Computed values

When a sheet of Ga2TeSe (C2/m) (1 layer) is calculated with HSE06+D3(BJ), the ionization energy is 5.98 eV.